Calculated properties

TiVB4 (P6/mmm) by r2SCAN meta-GGA -> formation energy -0.94 eV atom⁻¹
ordered Ba0.125Sr0.875Bi2O6 (P-31m, No. 162) by HSE06 hybrid DFT -> formation energy -1.31 eV atom⁻¹